Task: estimate the DD-r2SCAN result for Zr on Al's site next to a vacancy of N in wurtzite AlN in P63mc (in its lowest form at each charge) (remark: not checked against measurements).
Answer: lowest principal value of the elastic dipole (positive if it expands the crystal) (charge +1, Fermi level at the valence band top) 3.8 eV, middle principal value of the elastic dipole (positive if it expands the crystal) (charge +1, Fermi level at the valence band top) 7.0 eV and highest principal value of the elastic dipole (positive if it expands the crystal) (charge +1, Fermi level at the valence band top) 12.3 eV

Q: What does r2SCAN+rVV10 with PBEsol's Born charges and ε∞ give for the perovskite phase of CaHfO3 ((110) film at +2% biaxial strain, space group Pnma, pseudocubic axes a ≤ b, single domain at 0 K and fixed strain) (remark: not checked against measurements)?
A: The permittivity between fields of ±1 MV/cm (normal to the film) is 24.0, the polarization induced by 1 MV/cm (normal to the film) is 2.04 μC/cm² and the energy density stored at 1 MV/cm (normal to the film) is 1.02 J/cm³.